Computed values

compound & space group & case & functional & remark & result \\
\hline
the reaction NH* + O* → OH* + N* on N/Ti-terminated TiN(100) & - & - & harmonic transition-state theory on optB88-vdW//rev-vdW-DF2 & the same calculation in rev-vdW-DF2 missed its lab check on barriers & log₁₀(k1/s⁻¹), forward step, per site with θ = 1 for each adsorbed reactant, T = 200 °C -1.9; log₁₀(k1/s⁻¹), forward step, per site with θ = 1 for each adsorbed reactant, T = 300 °C 0.5; log₁₀(k1/s⁻¹), forward step, per site with θ = 1 for each adsorbed reactant, T = 400 °C 2.1; lg(k_rev/s⁻¹) at 300 °C, site-normalised, unit coverages 10.4 \\
reaction Ni(acac)2* + H* → Ni(acac)* + Hacac* on Al/Ni-terminated NiAl(110) & - & Hacac: acetylacetone (enol), acac: acetylacetonate & harmonic transition-state theory on rev-vdW-DF2 & this method missed its lab check on barriers; only an estimate, as no saddle converged & log₁₀(k1/s⁻¹), forward step, per site with θ = 1 for each adsorbed reactant, T = 200 °C 2.8; log₁₀(k1/s⁻¹), forward step, per site with θ = 1 for each adsorbed reactant, T = 300 °C 4.5; log₁₀(k1/s⁻¹), forward step, per site with θ = 1 for each adsorbed reactant, T = 400 °C 5.7; lg(k_rev/s⁻¹) at 300 °C, site-normalised, unit coverages 8.5 \\
HfZrO4 & Pc & Mn on Hf's site, net spin 4 μB at charge -1 and 5 μB at charge -2 & HISS & the host also self-traps holes; such barriers missed their lab check, and real ones can be far lower & Marcus barrier for valence-band hole capture by the -2 charge state 0.32 eV \\
clean Ru(0001) & - & reaction ethanedithiol → C2H5S2* + H* (by C-H scission; ethanedithiol = 1,2-ethanedithiol), slab cell with a surface area of 1.01 nm² & r²SCAN+rVV10 & not checked against measurements & ΔEr for forming the adsorbed products from the non-interacting reactants, with the surface annealed -3.56 eV \\
free-standing (010) slab of polar orthorhombic (Pca21) HfO2 with 8 cation layers & - & bulk polarization along c, pristine surfaces & one-shot HSE06 on r²SCAN+rVV10 orbitals and geometries & not checked against measurements; the k-mesh can miss a band edge & IP (average of both sides) 8.18 eV; EA (average of both surfaces) 2.69 eV; theoretical band-gap energy (counting any surface states) 5.5 eV \\
amorphous SiO2 with 4.1 OH per nm² & - & reaction C4H7O2* + H* → C3H8 + CO2* at a full inhibitor layer of butanoic acid (bound by nPrCOOH + OH* → C4H7O2* + H2O; 3.4 per nm²), 1.45 nm² cell & transition-state theory on optB88-vdW//r²SCAN+rVV10 & r2SCAN+rVV10 missed its lab check on layers' densities and losses; a higher saddle may lie on the way; one patch of a glass that a learned potential made; the loss may only thin the layer; the slab has a lower form; with estimated vibrations & log10 of the net turnover frequency in s⁻¹ at 150 °C, neglecting competing reactions -26.2; log10 of the net turnover frequency in s⁻¹ at 250 °C, neglecting competing reactions -18.7; log10 of the net turnover frequency in s⁻¹ at 350 °C, neglecting competing reactions -13.5; log10 of the net turnover frequency in s⁻¹ at 450 °C, neglecting competing reactions -9.8 \\
corundum (Al2O3) & - & carbon-for-aluminum substitution complexed with an oxygen vacancy, charge +1, atom: C with 2 O at 1.34 to 1.35 Å, part of the defect & PBEsol ΔSCF on r²SCAN geometries & such values missed their lab check; less sure, as charge may have moved towards the hole & C 1s core-level binding energy shift relative to substitutional C on the Al site in charge state +1 -3.06 eV \\
MoO2Cl* → MoOCl* + O* on Mo(110) precovered with 8.0 O/nm² & - & lateral cell area: 1.12 nm² & harmonic transition-state theory on optB88-vdW//rev-vdW-DF2 & the same calculation in rev-vdW-DF2 missed its lab check on clean surfaces' barriers; the layer rearranges into a higher form than its reference, and a lower one may exist; the barrier may be too high, as the path starts above the reactants' lowest state; the saddle has no imaginary mode on a rigid slab & decadic logarithm of the forward rate coefficient in s⁻¹ at 200 °C 5.6; decadic logarithm of the forward rate coefficient in s⁻¹ at 300 °C 6.8; decadic logarithm of the forward rate coefficient in s⁻¹ at 400 °C 7.7 \\
bare, unpassivated (110) RuAl & - & C atom (bonded to 2 O and C, and to Ru of the surface) of intact adsorbed acetic acid, adsorption density 1.00 nm⁻² & r²SCAN ΔSCF on r²SCAN+rVV10 geometries & its lab check passed, but had no case like this & C 1s binding energy (referenced to the Fermi level, calibrated to one measured line) 286.84 eV \\
amorphous Si3N4 surface bearing 4.3 fluorine atoms and 4.3 NH groups per square nanometer & - & etch step (*N)3SiF + HF(g) → (*N)2SiF2 + *NH (HF breaking the Si-N back bond), 1.16 nm² slab cell, reaction at the Si with starting bonds of 1.58 Å to F and 1.73, 1.77 and 1.80 Å to N, of which the 1.80 Å one is cleaved & RPBE//r²SCAN+rVV10 & not checked against measurements; one patch of a glass that a learned potential made; one site of one small amorphous model; the surface is metastable, as it has a lower form & energy of adsorption before reaction (negative = favourable) -0.24 eV \\
step in which adsorbed IrCl(CO)3 and adsorbed AlI3 react to give adsorbed Ir(CO)3 and adsorbed AlClI3 on Al/Ir-terminated IrAl(110) & - & - & r²SCAN+rVV10//rev-vdW-DF2 & this method puts whole depositions too far uphill; a bond is so stretched that an adsorbate may be little more than its pieces & reaction energy relative to isolated adsorbed species, without coadsorbate interactions -0.91 eV \\
gas-phase reaction BMe2(NHtBu) → BMe2(NH2) + Me2C=CH2 & - & - & transition-state theory on ωB97M(2)//PBE0-D3(BJ) & not checked against measurements & log10 k_uni (s⁻¹) in the high-pressure limit at 200 °C -23.8; log10 k_uni (s⁻¹) in the high-pressure limit at 300 °C -17.2; log10 k_uni (s⁻¹) in the high-pressure limit at 400 °C -12.6 \\
the reaction SiFI* → SiI* + F* on Si-terminated IrSi(011) (axes b < a < c) & - & - & harmonic transition-state theory on RPBE//rev-vdW-DF2 & - & decadic logarithm of the forward rate coefficient in s⁻¹ at 200 °C 7.4; decadic logarithm of the forward rate coefficient in s⁻¹ at 300 °C 8.3; decadic logarithm of the forward rate coefficient in s⁻¹ at 400 °C 8.9 \\
V_Ti on the Si/Ti-terminated (10-11) surface of Mn5Si3-type Ti5Si3 & - & lowest-energy termination, no surface reconstruction & PBEsol & not checked against measurements; uses lower magnetic states in which it wasn't relaxed & effective formation energy E_f,eff at T = 300 °C, referenced to the stoichiometric bulk 0.34 eV \\
a-GaZnO (Ga:Zn = 5:1) & - & O atom (bonded to 3 Ga; 2.73 Å from the defect) at interstitial H (charge +1; as a hydroxyl; nearest metals Ga at 2.3 Å, Ga at 2.4 Å, Ga at 2.5 Å, Ga at 2.5 Å and Ga at 3.1 Å) & LAK on r²SCAN geometries & such values missed their lab check; a learned potential made the glass & NQCC C_Q for ¹⁷O 5.73 MHz \\
rutile (TiO2) & - & fluorine at an interstitial site & r²SCAN with HSE06 band edges & a lower state may be missing; the guest may have taken a host atom's site; the host's gap is unsure; the carriers probably lie mostly on the host's atoms & (+/-) level relative to the valence band maximum 1.78 eV; (+/-) level's depth below the conduction band minimum 1.60 eV \\